[r²SCAN with half a core hole] amorphous In-Zn oxide (In:Zn = 5:1), O atom (neighbours Zn at 1.95 Å (which has 5 O), Zn at 2.04 Å (5 O), In at 2.18 Å (5 O), In at 2.24 Å (6 O)), defect-free, quenched sample 5, rearranged to a lower form, 1 eV broadening, energy scale calibrated to ZnO's measured peak (remark: such values missed their lab check; a learned potential made the glass): O K-edge absorption onset at a cross section of 0.25 Mb = 532.10 eV, centroid energy of the O K-edge absorption spectrum between 528 and 548 eV = 538.47 eV, O K-edge NEXAFS peak position (1st of 3) = 534.8 eV, O K-edge absorption peak energy (2nd of 3 peaks) = 536.8 eV, energy position of peak 3 of 3 in the O K-edge absorption spectrum = 545.7 eV
[r²SCAN] zinc oxide (ZnO) (space group P63mc), hexagonal wurtzite, stretched by the same strain along both axes in (11-20), thickness unconstrained: length of the most stretched Zn–O bond at 0% biaxial strain = 1.982 Å, length of the most stretched Zn–O bond at 0.8% biaxial strain = 1.986 Å, length of the most stretched Zn–O bond at 2% biaxial strain = 1.994 Å, length of the most stretched Zn–O bond at 4% biaxial strain = 2.015 Å, length of the most stretched Zn–O bond at 6% biaxial strain = 2.041 Å, length of the most stretched Zn–O bond at 8% biaxial strain = 2.072 Å
[HSE] 3C-gallium phosphide, N_{P}–Si_{Ga} complex, charge 0, spin 1/2, about Cs symmetry, nucleus: P with 4 Ga at 2.36 to 2.38 Å, 6.13 Å from the atom with the most spin, mean of 2 alike (remark: probably depends on the cell's size; the isotropic part lacks core polarization): ³¹P principal hyperfine coupling constant (smallest in magnitude) = 78.4 MHz, median-magnitude eigenvalue of A(³¹P) = 80.2 MHz, largest-magnitude principal value of the ³¹P hyperfine tensor = 87.1 MHz
[transition-state theory on PBEsol with r²SCAN+rVV10's prefactor] a single Sb adatom on Au(111) (remark: the same calculation in r2SCAN+rVV10 missed its lab check on barriers): single-path hopping rate in the most favorable direction at 25 °C = 1.2e+09 s⁻¹, single-path hopping rate in the most favorable direction at 100 °C = 5.5e+09 s⁻¹, single-path hopping rate in the most favorable direction at 250 °C = 3.2e+10 s⁻¹, single-path hopping rate in the most favorable direction at 400 °C = 8.4e+10 s⁻¹
[r²SCAN+rVV10] single Pb adatom on uncoated TaC(100) (remark: this method missed its lab check on barriers): lowest hopping diffusion barrier = 0.475 eV
[ωB97X-D3(BJ)] gas-phase protolysis MnCp2 + HCOOH → Mn(HCOO)Cp + CpH (remark: a ground state's spin is unsure): activation entropy at 298 K and 1 bar (from separated reactants, sextet path) = -163.8 J/(mol K), zero-point contribution to the activation enthalpy (from separated reactants, sextet path) = -10.6 kJ/mol
[rev-vdW-DF2//r²SCAN+rVV10] rearranged form of hydroxylated tetragonal SrTiO3(001), SrO-ended, with OH that bridge two Sr and lattice OH, after adsorbing 6.6 HCl per nm², reaction HCl(g) → HCl(surface, split or whole), 1.21 nm² cell (remark: not checked against measurements; a rebuilt layer, which a real surface needn't reach): ΔE_r averaged over coverage from 0 to this value = -1.56 eV, avg. reaction energy, initial coverage 5.0 nm⁻², final coverage as stated = -1.38 eV
[r²SCAN] α-quartz germania (space group P3121), B_{Ge} center, N↑ − N↓ equivalent to 1 μB at q = 0 and 0 μB at q = -1 (remark: such values missed their lab check): structural relaxation energy of the q = 0 state from the atomic positions of the q = -1 state = 0.62 eV, structural relaxation energy of the q = -1 state from the atomic positions of the q = 0 state = 2.11 eV
[r²SCAN] tetragonal BTO, Sc_{Ti} center (remark: the perfect host is probably unstable at 0 K): r_min(Sc–O), charge state q = +1 = 2.02 Å, Sc dopant offset from the lattice site at q = +1 = 0.05 Å
[DD-r²SCAN] HZO (HfZrO4) (space group Pc), Sc_{Hf}–Vac_{O} complex, O site, 2 Hf + 2 Zr neighbours at a mean 2.19 Å, net moment 1 μB at charge -2 and 0 μB at charge -3, metastable form at charge -3 (remark: the pair isn't bound at some charges): mass-weighted structural difference ΔQ = (Σ m_i ΔR_i²)^½ between charge states -2 and -3 = 1.83 amu^½ Å, peak atomic displacement for the -2/-3 charge-state pair = 0.11 Å
[TASK on r²SCAN+rVV10 geometries] 2H-MoS2:Re (P63/mmc, [Re] = 3.7×10²⁰ cm⁻³, 2% of Mo sites), non-SOC calculation, bulk layered phase, ordered array of charge-neutral dopants, undoped lattice constants from r2SCAN+rVV10 (remark: not checked against measurements; its carriers are neither clearly free nor bound): calculated average majority-spin in-gap impurity band energy relative to the VBM = 1.13 eV, calculated E_bottom(in-gap impurity band, majority spin) − E_V = 1.04 eV, calculated upper edge of the majority-spin impurity band in the gap, measured from the valence band maximum = 1.22 eV, occupation of the spin-up (majority) impurity band in the bandgap = 58 %, in-gap IB weight on Re (majority spin, ↑) = 20 %, weight of the majority-spin in-gap impurity band on the neighbors of Re = 5 %
[transition-state theory on rev-vdW-DF2 with r²SCAN+rVV10's prefactor] single Pb_ad on clean Al2O3(0001) (α phase) (remark: the same calculation in r2SCAN+rVV10 missed its lab check on barriers): single-path hopping rate in the most favorable direction at 25 °C = 2.5e+07 s⁻¹, single-path hopping rate in the most favorable direction at 100 °C = 2.1e+08 s⁻¹, single-path hopping rate in the most favorable direction at 250 °C = 2.3e+09 s⁻¹, single-path hopping rate in the most favorable direction at 400 °C = 8.9e+09 s⁻¹
[ωB97M-V/SMD//B3LYP-D4] Ge-O bond breaking by acid hydrolysis (H3O⁺, aqueous) in the Ge(OH)3-OGe(OH)3 cluster model of GeO2, 1 extra explicit H2O, etchant concentration 1 mol/L, stepwise via adduct (remark: this method missed its lab check; with so few waters the barrier may be far off): Δ‡G at 25 °C (greatest increase from the reactants or any preceding local minimum) = 50.5 kJ mol⁻¹, base-10 logarithm of the per-bond Eyring rate in s⁻¹ at 25 °C and an etchant concentration of 1 mol L⁻¹ = 3.9, per-bond log_10(k_TST/L mol⁻¹ s⁻¹) at 25 °C in the dilute limit = 3.9
[r²SCAN+rVV10 on rescaled r²SCAN geometries] RuAl (space group Pm-3m), interstitial I, most stable site, I taken from HI with release of H2 (remark: not checked against measurements; the lowest interstitial has a host atom off its site, which may take a high barrier to reach; the small cell strains the interstitial, raising its energy): energy of solution ΔE_sol (ZPE not included) = 8.22 eV, energy of solution corrected for zero-point vibrations using r2SCAN frequencies = 8.25 eV
[r²SCAN on HSE06 geometries] B1 magnesium oxide, F_{O}–Vac_{Mg} complex, charge +2, spin 3/2, about C2v symmetry, nucleus: O with 6 Mg at 2.04 to 2.14 Å, 2.95 Å from the atom with the most spin, mean of 2 alike (remark: HSE06, which gave the structure, may spread the hole too far): eQV_zz/h at the ¹⁷O nucleus = -0.76 MHz, Voronoi spin population of the atom = 0.039 electrons
[r²SCAN] wurtzite aluminum nitride, Sc_{Al}–Vac_{N} complex, global-minimum configuration found for each charge state (remark: not checked against measurements): ε(+/0) − E_v = 3.04 eV, ∂(ε(+1/0) − E_VBM)/∂P = 0 meV/GPa, ∂(E_CBM − ε(+1/0))/∂P = 42 meV/GPa